Simulation summary

Q: What does transition-state theory on rev-vdW-DF2//r2SCAN+rVV10 give for PH3 adsorbed on amorphous SiO2 with 4.1 OH per nm² (1.45 nm² cell, gas at 10 Pa) (remark: not checked against measurements; one patch of a glass that a learned potential made; the slab has a lower form)?
A: The log10 of the equilibrium fractional coverage by the intact molecule, ignoring reactions (250 °C) is -6.7.

Task: estimate the r2SCAN ΔSCF result for an O atom (neighbours Zn at 1.87 Å (which has 4 O), Zn at 1.94 Å (5 O), Zn at 2.01 Å (5 O), Ga at 2.06 Å (4 O); 3.72 Å from the defect) at interstitial H (charge -1; as H on metal; nearest metals Ga at 1.7 Å, In at 2.3 Å, Ga at 2.5 Å, Ga at 2.6 Å and Zn at 3.1 Å) in a-InGaZnO4 obtained at a quenching rate of 270 K ps⁻¹ (remark: not checked against measurements; a learned potential made the glass; usually not the lowest form at this charge; without the cell's charged background, about 0.2 eV higher per unit of positive charge).
Answer: core-level O 1s binding-energy shift (relative to its element's mean in the defect-free film) -0.11 eV

Task: estimate the r2SCAN+rVV10 result for Fe single atom on pristine 1T-phase HfS2 monolayer, free-standing (remark: this method missed its lab check).
Answer: binding energy (at its deepest site, against the free atom, positive if bound) 3.61 eV and energy relative to bulk Fe (at its deepest site) 1.28 eV

Q: What does ωB97M-V/SMD//B3LYP-D4 with no outer waters give for the solution equilibrium [Y(H2O)8]^3+ + C2H3O2^- <=> [Y(C2H3O2)(H2O)6]^2+ + 2 H2O with water as the solvent (ligand, in any protonation state: acetate) (remark: this method missed its lab check; the method's mean absolute error on like measurements is 8.1 log units)?
A: The log10 of the binding constant at 25 °C is 8.0 and the standard Gibbs energy of reaction at 25 °C is -45.8 kJ/mol.

Q: What does transition-state theory on r2SCAN+rVV10 give for the reaction SiMe2(NMe2)2 → SiMe2(NMe2)* + NMe2* (SiMe2(NMe2)2 = bis(dimethylamino)dimethylsilane) on OH-terminated amorphous Ta2O5 (4.7 OH nm⁻²) (supercell area 1.27 nm², p_gas = 10 Pa) (remark: this method missed its lab check on sticking probabilities; one patch of a glass that a learned potential made; the product can fall back, so it assumes a further step that takes 1 s; the slab has a lower form; with estimated vibrations)?
A: The log10 of the net rate per site in s⁻¹, ignoring competing reactions (150 °C) is 1.0, the log10 of the net rate per site in s⁻¹, ignoring competing reactions (250 °C) is -1.5, the log10 of the net rate per site in s⁻¹, ignoring competing reactions (350 °C) is -3.6 and the log10 of the net rate per site in s⁻¹, ignoring competing reactions (450 °C) is -5.1.

Q: What does r2SCAN-D4//ωB97X-D3(BJ) give for the gas-phase CuCl···SiH2Cl2 adduct formed prior to ligand exchange to CuH and SiHCl3 (in the singlet electronic state) (remark: not checked against measurements)?
A: The enthalpy at 298 K relative to the separated reactants is -107.9 kJ/mol.

Task: estimate the scalar-relativistic Hartree-Fock result for the niobium–tungsten neutral-atom pair in isolation (lowest-energy electronic solution found, head-on encounter, energy as E_CM) (remark: not checked against measurements).
Answer: distance of closest approach (at 300 eV) 0.940 Å, distance of closest approach (at 1000 eV) 0.707 Å and distance of closest approach (at 3000 eV) 0.521 Å

Q: What does HSE06-D3(BJ)//r2SCAN+rVV10 give for the reaction Hf(NEtMe)4 → Hf(NEtMe)3* + NEtMe* (Hf(NEtMe)4 = tetrakis(ethylmethylamido)hafnium) on bare amorphous HfO2 (1.19 nm² cell) (remark: r2SCAN+rVV10 missed its lab check on barriers; crowded by its periodic images; one patch of a glass that a learned potential made; the adsorbed molecule has a nearly broken bond)?
A: The activation barrier (from the adsorbed state) is 0.37 eV.

Task: estimate the r2SCAN+rVV10//rev-vdW-DF2 result for loss of one H from AlH2(N(CH3)3)* to form AlH(N(CH3)3)* and H* on ruthenium (0001) (remark: the same calculation in rev-vdW-DF2 missed its lab check).
Answer: activation barrier from the adsorbed reactant 0.12 eV

Task: estimate the HSE06 on r2SCAN geometries result for Hf-doped InGaZnO4 (R3m, 11.1% of Zn sites substituted, 1.4×10²¹ cm⁻³) (layered Ga/Zn ordering, periodically repeated neutral impurities, r2SCAN lattice of the pure host crystal, spin-orbit coupling not included) (remark: not checked against measurements).
Answer: band velocity relative to the undoped band's (corrected for the array's band folding, at the Fermi surface) 1.04, spectral weight kept by the unfolded band (at the Fermi surface) 98 %, share of the band on Hf (at the Fermi surface) 1.1 % and share of the band on the replaced atom before doping (at the Fermi surface) 1.2 %

Task: estimate the r2SCAN meta-GGA result for Sc on a lattice site (ScC) in diamond (carbon) (most stable geometry for each charge state) (remark: the spin is unsure).
Answer: transition level above valence band (+1/0) 0.35 eV, pressure coefficient of the transition level's height above the valence band (+1/0) 2 meV/GPa and pressure coefficient of the transition level's depth below the conduction band (+1/0) 4 meV/GPa

Q: What does r2SCAN meta-GGA give for Co on Ge's site in zinc-blende GeSi (space group F-43m)?
A: The distance from the Co atom to its nearest neighbour, Si (charge +1) is 2.24 Å, the displacement of the Co atom from the lattice site (charge +1) is 0.11 Å, the distance from the Co atom to its nearest neighbour, Si (charge 0) is 2.23 Å, the displacement of the Co atom from the lattice site (charge 0) is 0.03 Å, the distance from the Co atom to its nearest neighbour, Si (charge -2) is 2.16 Å and the displacement of the Co atom from the lattice site (charge -2) is 0.20 Å.

Task: estimate the transition-state theory on r2SCAN+rVV10 result for the reaction Hf(OtBu)4 → C16H35HfO4* + H* (by C-H scission; Hf(OtBu)4 = tetrakis(tert-butoxo)hafnium) at a full inhibitor layer of acetic acid (bound by AcOH → C2H3O2* + ½ H2; 6.7 per nm²), less one molecule per cell, on clean Cu(111) (supercell area 1.48 nm², p_gas = 10 Pa) (remark: not checked against measurements; the inhibitors move aside, over an unknown barrier; with estimated vibrations).
Answer: Arrhenius activation energy of the reaction from the adsorbed state (250 °C) 1.72 eV, log10 of the prefactor of the reaction from the adsorbed state in s⁻¹ (250 °C) 11.6, log10 of the rate constant of the reaction from the adsorbed state in s⁻¹ (250 °C) -5.0, log10 of the reverse rate constant in s⁻¹ (250 °C) 7.6 and log10 of the reaction probability per collision (250 °C) -18.9

Q: What does RPBE on r2SCAN geometries give for an additional molybdenum atom in the amorphous WSi2 matrix (relaxed from the largest voids, site-averaged) (remark: not checked against measurements; a learned potential made the glass)?
A: The solution energy (against bulk Mo) is -0.33 eV.

Task: estimate the RPBE at r2SCAN's lattice result for a complex of S on a lattice site and Sb on a lattice site (SSi–SbSi) in silicon (charge 0, C3v symmetry, atom: the defect's S, with 3 Si as neighbours).
Answer: single-atom (Einstein) wavenumber (stiffest axis, with all other atoms held, 64-site cell) 257 cm-1

Task: estimate the rev-vdW-DF2 result for iodine transfer from adsorbed SiI2N(CH3)2 to the Si-terminated TiSi(210) surface (b < c < a setting) to form adsorbed SiIN(CH3)2.
Answer: Si-I distance in the transition state (breaking bond) 3.37 Å, magnitude of the transition state's imaginary frequency (rigid slab) 19 cm-1, net Bader charge on the adsorbate in the transition state -0.72 e and zero-point correction to the forward barrier -0.01 eV

Q: What does r2SCAN meta-GGA give for wz-GaN with a cation-site Lu concentration of 16.7% ((0001)-oriented film at -1% epitaxial strain, biaxial, one Ga40Lu8N48 special quasirandom structure, uniform switching through the hexagonal layered (h-BN-type) phase) (remark: the same calculation in r2SCAN+rVV10 missed its lab check; real films switch at far lower fields)?
A: The intrinsic coercive field from the path's steepest slope (forward) is 39.0 MV/cm and the intrinsic coercive field from the path's steepest slope (backward) is 39.3 MV/cm.

Q: What does PBEsol ΔSCF on r2SCAN+rVV10 geometries give for a surface O atom (bonded to H and 2 Al; donating an H bond to O; 2.5 Å below the adsorbate-free surface's top heavy atom) beside intact adsorbed AlCl3 on amorphous Al2O3 with a surface OH density of 7.2 nm⁻² (surface coverage 0.90 nm⁻²) (remark: its lab check passed, but had no case like this; one small patch, and a learned potential made the glass; the surface is metastable, as it has a lower form; a bond of the surface opens)?
A: The core-level O 1s binding energy (from the vacuum level of the adsorbate-free surface, calibrated to one measured line) is 537.92 eV and the core-level O 1s binding-energy shift (relative to the substrate's own line) is 1.87 eV.

Q: What does DFT-LDA give for wurtzite Al0.67Sc0.33N with Ga on 8.33% of the cation sites ((0001) film at 0% biaxial strain, one quasi-random Al28Sc16Ga4N48 cell, uniform polarization reversal through the layered hexagonal structure)?
A: The spontaneous polarization (half the charge switched along c) is 110.4 μC/cm².

Task: estimate the harmonic transition-state theory on RPBE//rev-vdW-DF2 result for the reaction Ti(NH)Br4* → Ti(NH)Br3* + Br* on N/Ti-terminated TiN(100).
Answer: log10 of the forward rate constant in s⁻¹ (200 °C) 9.1, log10 of the forward rate constant in s⁻¹ (300 °C) 9.7, log10 of the forward rate constant in s⁻¹ (400 °C) 10.1 and log10 of the backward rate constant in s⁻¹ (300 °C, per site at unit coverages) 2.0

Q: What does DD-r2SCAN give for interstitial Mo (Mo_i) in gallium nitride (μ_tot(q = +3) = 3 μB, μ_tot(q = +2) = 2 μB) (remark: such values missed their lab check)?
A: The emission width at 0 K (electron capture at charge +3) is 0.41 eV and the emission width at 0 K (hole capture at charge +2) is 0.42 eV.

Q: What does scalar-relativistic PBE0 give for the hydrogen–strontium neutral-atom pair in isolation (lowest-energy electronic solution found, head-on encounter, energy as E_CM) (remark: not checked against measurements)?
A: The distance of closest approach (at 1000 eV) is 0.1773 Å and the distance of closest approach (at 3000 eV) is 0.0933 Å.

Task: estimate the rev-vdW-DF2 with spin-orbit coupling result for a MoSe2/WSe2/WSe2 van der Waals heterostructure (bottom/middle/top) in the AbA/BaB/AbA configuration (sites labeled bottom to top, uppercase for anions and lowercase for cations, strained to the same lattice parameter) (remark: not checked against measurements).
Answer: share of the conduction band minimum on layer 2 from the bottom 43 % and share of the conduction band minimum on layer 3 from the bottom 9 %

Q: What does ωB97M-V//ωB97X-D3(BJ) give for MoH2Cl3⁺(g) dissociating from its rearranged geometry to MoHCl3⁺(g) and H(g) (remark: not checked against measurements)?
A: The dissociation energy at 0 K is 2.46 eV.

Task: estimate the ωB97M-V/SMD//B3LYP-D4 with 12 explicit outer waters result for the reaction [MoO2(OH)2(H2O)] + C2H4O2 ⇌ [MoO2(C2H3O2)(OH)(H2O)2] in aqueous solution (ligand, in any protonation state: acetate) (remark: not checked against measurements, and ωB97M-V/SMD's mean absolute error on binding constants is 1.8 log units).
Answer: log10 of the equilibrium constant at 25 °C 3.8 and standard Gibbs energy of reaction at 25 °C -21.6 kJ/mol

Q: What does r2SCAN meta-GGA give for the bcc Mo Σ3[1-10](110)/(114) ATGB?
A: The shortest Mo-Mo distance is 2.47 Å.

Q: What does DFT (PBEsol) give for Ce-alloyed polar Pca2₁ HfO2 with Ce on 12.5% of cation sites (zero stress, single Hf28Ce4O64 SQS, lowest-energy unconstrained switching path found, 32 f.u. reversed) (remark: not checked against measurements; its saddle is one of uniform reversal)?
A: The switching barrier is 50.9 meV per formula unit.

Task: estimate the PBE0-D3(BJ) result for the gas-phase reaction Ga(NHMe)3 → GaH(NHMe)2 + HN=CH2 (remark: not checked against measurements).
Answer: reaction enthalpy at 298 K 132.7 kJ/mol and reaction entropy at 298 K and 1 bar 156 J/(mol K)

Q: What does ωB97M-V//ωB97X-D3(BJ) give for the gas-phase dissociative electron attachment e⁻ + IrFCl2 → IrFCl⁻ + Cl (remark: not checked against measurements)?
A: The thermochemical threshold energy at 0 K is -0.35 eV.

Q: What does ωB97M-V/C-PCM//B3LYP-D4 give for the aqueous cleavage of the Ga-N bond of [Ga(OH)3-NH2]⁻ (a cluster model of GaN in an alkali) by H2O2 (keeping its O-O bond) (microsolvated by 3 extra waters, 1 mol/L etchant, metal binds the entering ligand first) (remark: this method missed its lab check; the metal has fewer neighbors than in many solids, so may react far more easily than its film; the metal may hold too few waters; ωB97M-V's barriers on metals are below measured ones)?
A: The Gibbs energy barrier at 25 °C (largest rise from the reactants or any minimum reached first) is 35.1 kJ/mol and the log10 of the Eyring rate per bond in s⁻¹ (25 °C, 1 mol/L of etchant) is 6.7.

Q: What does rev-vdW-DF2 give for As on S's site in free-standing monolayer 1T-ZrS2 (remark: a further charge may be stable)?
A: The most stable charge with Fermi level in mid gap is -1 e.

Task: estimate the r2SCAN+rVV10//rev-vdW-DF2 result for the surface reaction Al(N(CH3)2)2(acac)(ads) → Al(N(CH3)2)2(ads) + acac(ads) on Al/Sc-terminated Al3Sc(111) (acac: acetylacetonate) (remark: this method puts whole depositions too far uphill).
Answer: reaction energy (each species adsorbed separately) 0.10 eV